SiO<sub>2</sub>(101) surface in the α-cristobalite phase with a silanol number of 4.9 OH/nm² (single silanols), etch step (*O)3TiF + HF(g) → (*O)2TiF2···*OH (HF adding across the Ti-O back bond; Ti in place of the reacting Si atom), 1.63 nm² supercell by HSE06-D3(BJ)//r²SCAN+rVV10 with a ωB97M-V cluster correction (remark: r2SCAN+rVV10 missed its lab check on barriers) -> activation barrier (from the adsorbed state) 0.42 eV, transition-state energy (relative to the separated reactants) 0.01 eV, reverse barrier 0.49 eV, overall barrier (largest rise from any state to a later one) 0.42 eV